compound & space group & theory & result \\
\hline
InGeSe$_{3}$ & P-31m & r2SCAN+rVV10 & hydrogenic acceptor binding energy 111.1 meV; orbit radius of an acceptor-bound hole in the hydrogenic model 4.8 Å; shallow-donor binding energy in the hydrogenic effective-mass approximation 12.5 meV; donor Bohr radius 45.7 Å; static relative permittivity ε$_{r}$ screening a point charge 12.9 \\
Ag2GeS3 & Cmc21 & r²SCAN & hydrogenic acceptor binding energy 142.6 meV; orbit radius of an acceptor-bound hole in the hydrogenic model 5.0 Å; shallow-donor binding energy in the hydrogenic effective-mass approximation 24.9 meV; donor Bohr radius 28.1 Å; static relative permittivity ε$_{r}$ screening a point charge 10.3 \\
BiZnO$_{3}$ & R3 & r²SCAN & hydrogenic acceptor binding energy 97.7 meV; orbit radius of an acceptor-bound hole in the hydrogenic model 2.8 Å; shallow-donor binding energy in the hydrogenic effective-mass approximation 31.1 meV; donor Bohr radius 8.3 Å; static relative permittivity ε$_{r}$ screening a point charge 27.4 \\
Ag2SiTeS2 & Imm2 & r2SCAN+rVV10 & hydrogenic acceptor binding energy 94.8 meV; orbit radius of an acceptor-bound hole in the hydrogenic model 7.3 Å; static relative permittivity ε$_{r}$ screening a point charge 9.7 \\
TiGeO$_{4}$ & P-42$_{1}$m & r2SCAN+rVV10 & hydrogenic acceptor binding energy 7.7 meV; orbit radius of an acceptor-bound hole in the hydrogenic model 13.6 Å; shallow-donor binding energy in the hydrogenic effective-mass approximation 6.9 meV; donor Bohr radius 14.6 Å; static relative permittivity ε$_{r}$ screening a point charge 71.7 \\
Sn4TeSe3 & Pm & r2SCAN+rVV10 & hydrogenic acceptor binding energy 6.2 meV; orbit radius of an acceptor-bound hole in the hydrogenic model 33.8 Å; shallow-donor binding energy in the hydrogenic effective-mass approximation 3.3 meV; donor Bohr radius 64.1 Å; static relative permittivity ε$_{r}$ screening a point charge 33.4 \\
TlBrCl & Fmm2 & r2SCAN+rVV10 & hydrogenic acceptor binding energy 183.5 meV; orbit radius of an acceptor-bound hole in the hydrogenic model 4.8 Å; static relative permittivity ε$_{r}$ screening a point charge 9.9 \\
BaYCuSe$_{3}$ & Cmcm & r2SCAN+rVV10 & hydrogenic acceptor binding energy 58.8 meV; orbit radius of an acceptor-bound hole in the hydrogenic model 8.6 Å; shallow-donor binding energy in the hydrogenic effective-mass approximation 53.0 meV; donor Bohr radius 9.7 Å; static relative permittivity ε$_{r}$ screening a point charge 14.2 \\